[PBEsol+D3(BJ)] SnSi2O6 (C222), P2 configuration, 33% heteroatomic pairs (remark: doubtful: it includes the strain energy of another functional's geometry): ΔE relative to the C222 ordered structure (67% unlike pairs) = 14.41 meV/atom